First-principles data

- clean β-Ga2O3(010) surface, surface Ga atom (bonded to 3 O, and to Cl of the adsorbate; 0.1 Å below the adsorbate-free surface's top heavy atom; one of 2 alike) beside reacted MoO2Cl2 (split into ClMoO2 (on Ga and O) and Cl (on Ga)), at a coverage of 0.73/nm²: HSE06 ΔSCF on r2SCAN+rVV10 geometries (remark: its lab check passed, but had no case like this; the surface is metastable, as it has a lower form; other products may be lower) core-level Ga 2p3/2 binding-energy shift (relative to the substrate's own line) 0.66 eV
- clean (10-10) surface of GaN, surface Ga atom (bonded to 3 N, and to W of the adsorbate; 0.1 Å above the adsorbate-free surface's top heavy atom) beside reacted W(CO)6 (split into C6O5W (on Ga and N) and O (on Ga)), at a coverage of 1.01/nm²: PBEsol ΔSCF on r2SCAN+rVV10 geometries (remark: its lab check passed, but had no case like this; other products may be lower) core-level Ga 2p3/2 binding-energy shift (relative to the substrate's own line) 0.64 eV